1. rhombohedral Ga₂O₃(101̄1) deposited on MgGeO₃(110): r²SCAN+rVV10 work of separation 1.28 J m-2, shortest interatomic distance across the interface 1.86 Å, interfacial dipole shift 0.79 eV
2. Fddd RuAl2(001) on P-3m1 SrMg2As2(10-11): r²SCAN+rVV10 work of separation 1.17 J m-2, shortest interatomic distance across the interface 2.65 Å, interfacial dipole shift 2.22 eV
3. Sc₂Te₃(001) deposited on BAs(110): r²SCAN+rVV10 work of separation 0.35 J m-2, shortest interatomic distance across the interface 2.31 Å, interfacial dipole shift -0.16 eV
4. ScNiBi(110) deposited on Mg₂Si(110): r²SCAN+rVV10 work of separation 1.91 J m-2, shortest interatomic distance across the interface 2.41 Å, interfacial dipole shift 0.34 eV